Simulation summary

A phosphorus-on-selenium substitution (site 1 of 4) in 4H-niobium diselenide (1 of 24 replaced) was studied in r2SCAN+D3(BJ), where its substitution energy equals 1.48 eV. Within DFT-PBEsol, Y substituting for Ti in Ti2C (Fd-3m) (1 in 32) is found to have a substitution energy of 1.60 eV. Within r2SCAN+rVV10, a cobalt-on-copper substitution in Al4Cu4La3 (I-42m, No. 121) (1 of 12 replaced) (remark: doubtful: it includes the strain energy of another functional's geometry) is found to have a substitution energy of 0.61 eV. Sb substituting for Te in Sc2GeTe (R3m) (1 in 7) was studied in PET-MAD-S 1.6 (machine-learned potential), where its substitution energy equals 1.02 eV. Within DFT (r2SCAN), a tin-on-indium substitution in InCo2MnN (P2/m, No. 10) (1 of 6 replaced) (remark: not the ground state) is found to have a substitution energy of 0.37 eV. Br substituting for Te (next to 1 Pd, 2 Pt and 1 Se) in PtPdTe2Se2 (Pc) (1 in 8) was studied in hybrid DFT (HSE06) (remark: doubtful: it includes the strain energy of another functional's geometry), where its substitution energy equals 0.32 eV. A cadmium-on-gallium substitution in GaCo2Zr5 (I4/mcm, No. 140) (1 of 4 replaced) was studied in DFT-PBEsol, where its substitution energy equals 1.30 eV. Within HSE06+D3(BJ), a tantalum-on-hafnium substitution (site 1 of 3) in VHf3S8 (P2/m, No. 10) (1 of 6 replaced) is found to have a substitution energy of 2.06 eV. A chromium-on-copper substitution in CuCo2MnN (P2/m, No. 10) (1 of 6 replaced) was studied in SevenNet-0 (machine-learned potential), where its substitution energy equals -0.12 eV. A zinc-on-gallium substitution in GaRh2LaGe (I4mm, No. 107) (1 of 5 replaced) was studied in MACE-MPA-0 (machine-learned potential), where its substitution energy equals 0.72 eV. A bismuth-on-gold substitution in AuPd2Se3 (P-3m1, No. 164) (1 of 6 replaced) was studied in r2SCAN+SOC (remark: doubtful: it includes the strain energy of another functional's geometry), where its substitution energy equals -0.91 eV. Pd substituting for Pt in Ca2PtNiN (P4/mmm) (1 in 6) was studied in r2SCAN+SOC, where its substitution energy equals 0.34 eV. Within DFT (r2SCAN), a gallium-on-nickel substitution (site 2 of 2) in nickel(II) tungstate (C2/m, No. 12) (1 of 4 replaced) is found to have a substitution energy of -0.21 eV. A lithium-on-palladium substitution in FeSi-type AlPd (1 of 16 replaced) was studied in DFT-PBEsol (remark: doubtful), where its substitution energy equals 1.26 eV. Within DFT (r2SCAN), a chlorine-on-nitrogen substitution in rock-salt hafnium mononitride (1 of 27 replaced) (remark: doubtful) is found to have a substitution energy of 5.43 eV. Within r2SCAN+rVV10, a selenium-on-sulfur substitution (site 1 of 3) in GaMnLa3S7 (P6_3, No. 173) (1 of 14 replaced) (remark: not the ground state) is found to have a substitution energy of 0.57 eV. Within hybrid DFT (HSE06), a selenium-on-tellurium substitution in SbGaS2Te (Cc, No. 9) (1 of 6 replaced) (remark: doubtful: it includes the strain energy of another functional's geometry) is found to have a substitution energy of -0.42 eV. Within mBEEF, a nitrogen-on-tellurium substitution in A15 Nb3Te (1 of 8 replaced) (remark: doubtful: it includes the strain energy of another functional's geometry) is found to have a substitution energy of 3.08 eV. Within PET-OMAD-S (machine-learned potential), an antimony-on-phosphorus substitution (site 2 of 2) in zirconium monophosphide (R3m, No. 160) (1 of 14 replaced) is found to have a substitution energy of 2.56 eV. A lithium-on-palladium substitution (site 2 of 2) in Sn2Ag3NiPd2 (Pm, No. 6) (1 of 8 replaced) was studied in MACE-MPA-0 (machine-learned potential), where its substitution energy equals -0.19 eV. Within r2SCAN+rVV10+SOC, a hafnium-on-yttrium substitution (14-fold site) in Rh4ZrY3 (P4/mmm, No. 123) (1 of 12 replaced) is found to have a substitution energy of 0.09 eV. Ag substituting for Mg (site 1 of 4) in Mg9In2Sn (P4/mmm) (1 in 36) was studied in DFT (r2SCAN), where its substitution energy equals 0.11 eV. Au substituting for Ru (8-fold site) in Y3Ru3Zn8 (C2/m) (1 in 6) was studied in hybrid DFT (HSE06), where its substitution energy equals -0.03 eV. As substituting for Sn in Sc3RuCo2Sn3 (P-62m) (1 in 9) was studied in hybrid DFT (HSE06) (remark: doubtful: it includes the strain energy of another functional's geometry), where its substitution energy equals -2.08 eV.